H$_{4}$K$_{2}$NP (#6) was studied in r2SCAN (remark: doubtful: the cell and its end members may not have kept one structure), where its mixing enthalpy with respect to P21/m KH$_{2}$N and P21/m KH$_{2}$P equals 16.50 meV atom⁻¹.